crystal  case  method  remark  thermochemical threshold at 0 K [eV]
the gas-phase dissociative electron attachment e⁻ + Rh(C5Me5)(cod) → Rh(cod)⁻ + C5Me5  cod: 1,5-cyclooctadiene  r²SCAN-D4//ωB97X-D3(BJ)  not checked against measurements; a ground state's spin is unsure  3.71
Cl⁻ + AlF2⁺ ion-pair channel of gas-phase AlF2Cl under electron impact  -  PBE0-D3(BJ)//ωB97X-D3(BJ)  not checked against measurements  10.12
the gas-phase dissociative electron attachment e⁻ + ZrCl(NH2) → Zr(NH2)⁻ + Cl  -  CCSD(T)//ωB97X-D3(BJ)  not checked against measurements; a ground state's spin is unsure  4.58
the gas-phase dissociative electron attachment e⁻ + Zn(NEtMe)2 → Zn(NEtMe)⁻ + NEtMe  -  PBE0-D3(BJ)//ωB97X-D3(BJ)  not checked against measurements  1.60
gas-phase DEA reaction B2Br4 + e⁻ → BBr2BBr⁻ + Br  parent molecule: diboron tetrabromide  ωB97M-V//ωB97X-D3(BJ)  not checked against measurements; a ground state's spin is unsure  2.07
the gas-phase dissociative ionization e⁻ + HCO → CO⁺ + H + 2 e⁻  -  CCSD(T)//ωB97X-D3(BJ)  not checked against measurements  14.59
the gas-phase ion-pair formation e⁻ + SiMe3(O2CH) → SiMe2(O2CH)⁺ + CH3⁻ + e⁻  -  r²SCAN-D4//ωB97X-D3(BJ)  not checked against measurements  9.59
gas-phase DEA reaction SiH3 + e⁻ → SiH2⁻ + H  -  B2GP-PLYP-D3(BJ)//ωB97X-D3(BJ)  not checked against measurements  1.92
the gas-phase ion-pair formation e⁻ + ClF → Cl⁺ + F⁻ + e⁻  -  B2GP-PLYP-D3(BJ)//ωB97X-D3(BJ)  not checked against measurements  11.96
gas-phase dissociative ionization e⁻ + HfCl2(OEt) → HfCl2 + OEt⁺ (rearranged) + 2 e⁻  -  r²SCAN-D4//ωB97X-D3(BJ)  not checked against measurements  11.74
gas-phase dissociative electron attachment e⁻ + InCl2(dmp) → InCl2 + dmp⁻  dmp: 3-dimethylaminopropyl  PBE0-D3(BJ)//ωB97X-D3(BJ)  not checked against measurements  3.50
dissociative electron attachment to gas-phase Sb(SH)2 producing Sb(SH)⁻ and SH  -  r²SCAN-D4//ωB97X-D3(BJ)  not checked against measurements  1.06